{"compound": "PtLa2O5", "space_group": "C2/c", "method": "r2SCAN", "theoretical band gap [eV]": 1.14}
{"compound": "Ni3Sc3Y2", "space_group": "Pbcm", "method": "r2SCAN", "remark": "the magnetic order is undecided", "maximum on-site magnetic moment [μ_B]": 0.40, "J_s [T]": 0.07, "modulus of the electron spin polarization P(E_F) [%]": 3, "lowest energy among non-FM spin configurations, referenced to FM [meV per magnetic atom]": 0.0}
{"compound": "RhAl3O6", "space_group": "R-3", "method": "r2SCAN+rVV10", "theoretical smallest direct gap [eV]": 2.76}
{"compound": "BNO4", "space_group": "P21/c", "method": "r2SCAN+rVV10", "V/N [Å3/atom]": 11.8}